Simulation summary

According to DFT (r2SCAN), wurtzite GaP has a shear modulus of 57 GPa and a Young's modulus of 141 GPa. In experiments on GaP (F-43m), the shear modulus is 56 GPa (polycrystal, 298 K) and the Young's modulus is 140 GPa.
According to DFT (PBEsol), the (10-10) facet of Co3Si (P6_3/mmc, no. 194) (spin-unpolarized) has a work function of 4.87 eV.
At the DFT (r2SCAN) level, CaMg2(PO4)2 (P-3) shows a bulk modulus of 90 GPa.
At the DFT (r2SCAN) level, BaSr2P2O8 (R-3m, no. 166) shows a density of 4.81 g/cm³, an energy above competing phases of 13 meV/atom and a cohesive energy of 5.85 eV/atom.
According to r²SCAN+U, GeVO4 (I4_1md, no. 109) has a volume of 9.6 Å³/atom.
At the DFT (r2SCAN) level, Mn3GeC (Pm-3m) shows a largest atomic moment of 3.00 μB, a magnetisation of 0.00 T, a size of the spin polarisation at Fermi level of 0.00 % and a lead of parallel spins over the best other order of -57 meV per magnetic atom.
At the isotropic Eliashberg theory in r²SCAN level, TiTaRu2 (Fm-3m) shows a superconducting temperature by isotropic Eliashberg theory in r2SCAN of 6.7 K.
At the hybrid DFT (HSE06) level, MnAg2SiSe4 (Pmn2_1, no. 31) shows a net moment of 0.00 μB/atom.
At the r²SCAN+rVV10 level, Cs3OBr (P6_3/mmc, no. 194) shows a volume of 36.0 Å³/atom.
At the DFT (r2SCAN) level, Ca3GaAs3 (Pnma) shows a volume of 24.5 Å³/atom.
At the DFT (r2SCAN) level, In3AuSr (I4mm, no. 107) shows a density of 7.90 g/cm³, an energy above competing phases of -21 meV/atom, a cohesive energy of 3.05 eV/atom and a states at Fermi level of 0.37 per eV per atom.
According to r²SCAN+rVV10, the (31-1) surface of C15H8O2NF3 (Cc) has a surface energy of 0.15 J/m2.
At the r²SCAN+U+rVV10 level, orthorhombic CuGeO3 (Pmma) shows a bulk modulus of 66 GPa. When CuGeO3 (Pmma) is measured, the bulk modulus is 40 GPa.
According to DFT (r2SCAN), NiThGe3 (P2/m, no. 10) has an energy of formation of -0.58 eV/atom.
According to DFT (r2SCAN), Cu3SiO4 (I-42m, no. 121) (remark: the magnetic order is undecided) has a largest atomic moment of 0.35 μB, a magnetisation of 0.13 T and a lead of parallel spins over the best other order of 3 meV per magnetic atom.
At the DD-r²SCANH with spin-orbit coupling level, AgAlSeS (Cc) shows an excess of the least direct gap over the band gap by DD-r2SCANH of 0.00 eV.